DFT results

the gas-phase reaction Rh(Me-amd)(CO)2 + H2 → RhH(CO)2 + HMe-amd (Me-amd: N,N'-dimethylacetamidinato) was studied in r²SCAN-D4//PBE0-D3(BJ) (remark: not checked against measurements), where its reaction enthalpy at 298 K equals 136.7 kJ/mol. Within r²SCAN with HSE06 band edges, interstitial Ru in B-Ta2O5 (C2/c) (remark: a lower state may be missing; a further charge may be stable; the carriers may be the host's own; a charge may not be stable) is found to have a most positive stable charge of 6 e. S on O's site in monoclinic HfO2 (P21/c) (charge +3, spin 1/2, on the O site with 3 Hf at a mean 2.08 Å, about C1 symmetry, nucleus: S with 2 O at 1.70 to 1.98 Å and 3 Hf at 2.49 to 2.84 Å, part of the defect and with the most spin) was studied in r²SCAN on HSE06 geometries (remark: this charge is never the stable one; the sign means little, as η is near 1), where its e²Qq/h of ³³S equals -49.5 MHz. Within PBEsol on HSE06 geometries, a C dopant on an O site neighboring an O vacancy defect in monoclinic ZrO2 (P21/c) (charge -1, spin 1/2, on the O site with 4 Zr at a mean 2.21 Å and the O site with 3 Zr at a mean 2.09 Å, about C1 symmetry, nucleus: O with 3 Zr at 2.04 to 2.16 Å, 3.79 Å from the atom with the most spin) is found to have a ¹⁷O isotropic hyperfine coupling constant of -5.06 MHz, an anisotropic ¹⁷O hyperfine coupling constant b (A∥ = a + 2b) of -1.45 MHz, a nuclear quadrupole coupling constant of ¹⁷O of 0.69 MHz and a local spin population from Voronoi analysis of 0.031 electrons. the polar Pca2₁ phase of ZrO2 with 6.25 cat.% Ga and compensating vacancies on 1.56% of O sites ((111)-oriented film, ε = -1% (biaxial), one Zr30Ga2O63 special quasirandom structure, monodomain, x1 along the long cell axis, x3 along P referenced to fluorite) was studied in DFT (r2SCAN) (remark: not checked against measurements; the polar phase is strongly distorted), where its stress-form piezoelectric constant (e31) equals -0.65 C/m2, its stress-form piezoelectric constant (e32) equals -2.01 C/m2, its stress-form piezoelectric constant (e15) equals -0.10 C/m2 and its stress-form piezoelectric constant (e24) equals 1.41 C/m2. Within scalar-relativistic ωB97M-V, an isolated neutral Au–Bi atom pair (lowest electronic state found, relative to the separated-atom limit) (remark: not checked against measurements) is found to have an interaction energy at a separation of 1 Å of 411.6 eV and an interaction energy at a separation of 1.1 Å of 264.6 eV. The reaction RuO4 → RuO3* + O* on clean Ir(111) (lateral cell area 1.02 nm², under 10 Pa of gas) was studied in transition-state theory on optB88-vdW//r²SCAN+rVV10 (remark: r2SCAN+rVV10 missed its lab check on sticking probabilities; a higher saddle may lie on the way; a lower, reacted state exists; an upper limit; no saddle was found), where its log10 of the reaction probability per impingement at T = 250 °C equals 0.0. Within r²SCAN-D4//PBE0-D3(BJ), the gas-phase reaction SnMe3(OH) → SnMe3 + OH (remark: not checked against measurements) is found to have a BDE at 298 K of 385.0 kJ/mol. Within r²SCAN on HSE06 geometries, Si on N's site next to a vacancy of N in β-Si3N4 (P63/m) (charge -1, spin 1/2, on the N site with 3 Si at a mean 1.74 Å and the N site with 3 Si at a mean 1.74 Å, about C1 symmetry, nucleus: N with 3 Si at 1.72 to 1.77 Å, 1.77 Å from the atom with the most spin) (remark: this charge is never the stable one) is found to have a ¹⁴N quadrupole coupling constant e²qQ/h of -2.16 MHz and a local spin population from Voronoi analysis of 0.067 electrons. Within PBE0-D3(BJ), the gas-phase reaction LuI3 → LuI2 + I is found to have a r(Lu-I), leaving ligand, reactant geometry of 2.752 angstrom, a total Mayer-Wiberg bond order to the leaving ligand of 1.09, a relaxed force constant of the cleaved bond, before cleavage of 146 N/m, a total Bader charge of the departing ligand in the reactant complex of -0.65 e and an electronic bond dissociation energy without fragment relaxation of 396 kJ/mol. Within PBEsol ΔSCF on r²SCAN geometries, a vacancy of O next to a vacancy of O in cubic Sc2O3 (Ia-3) (charge 0, atom: Sc with 4 O at 2.12 Å, 2.1 Å from the defect) (remark: such values missed their lab check, which had only other elements; less sure, as charge may have moved towards the hole) is found to have a ΔE_B(Sc 2p) relative to the same site in the perfect lattice of -1.42 eV and a Sc 2p binding energy minus its site-averaged value in the defect-free lattice of -1.44 eV. The reaction SiHCl* → Si* + HCl(g) (elimination from an adsorbed fragment; the group's Cl leaves with one of its own H atoms) bridging neighbouring atoms of two dimers in one row (Ge and Ge) on otherwise clean Si(001)-2×1, with its top layer of Ge (2.36 nm² cell) was studied in r²SCAN+rVV10 (remark: the initial surface has a lower form), where its zero-point correction to ΔE_rxn, to the separated products equals -0.07 eV. Within scalar-relativistic r²SCAN, an isolated pair of neutral S and Re atoms (lowest electronic state found) is found to have an energy gap between the two lowest electronic configurations found at 1.8 Å of 0.07 eV and an energy gap between the two lowest electronic configurations found at 2 Å of 0.38 eV. The reaction C4H10O3P* + H2O → BuPO3H2 + OH* at a full inhibitor layer of butylphosphonic acid (bound by BuPO3H2 → PC4H10O3* + ½ H2; 5.9 per nm²) on clean Mo(110) (slab cell with a surface area of 1.54 nm²) was studied in rev-vdW-DF2//r²SCAN+rVV10 (remark: r2SCAN+rVV10 missed its lab check on layers' densities and losses), where its reaction energy to the adsorbed products, relative to the separated reactants equals 0.59 eV, its E(separated products) − E(separated reactants) equals 0.45 eV, its net reaction energy with reactants and products at infinite separation and the surface annealed equals 0.15 eV and its gaseous product desorption energy equals -0.14 eV. Within r²SCAN-D4//ωB97X-D3(BJ), gaseous IrCp(CO)(PMe3) (name: carbonyl(cyclopentadienyl)(trimethylphosphine)iridium) (remark: not checked against measurements; the ion is at best metastable; a dipole-bound anion wouldn't show in this basis) is found to have an adiabatic EA of -0.21 eV. A Pt dopant on a C site in 3C-SiC (charge q = 0, n_def = 1×10²⁰ cm⁻³) was studied in HSE06 (partly with r²SCAN force constants) + T-matrix and Boltzmann transport (remark: the same calculation in r2SCAN missed its lab check; from a small supercell, whose images affect the defect strongly), where its mean phonon relaxation rate due to defect scattering at 2 THz equals 7.5 ns⁻¹, its mean phonon relaxation rate due to defect scattering at 3 THz equals 690 ns⁻¹, its mean phonon relaxation rate due to defect scattering at 4 THz equals 170 ns⁻¹, its mean phonon relaxation rate due to defect scattering at 6 THz equals 68 ns⁻¹, its mean phonon relaxation rate due to defect scattering at 8 THz equals 120 ns⁻¹ and its mean phonon relaxation rate due to defect scattering at 12 THz equals 130 ns⁻¹.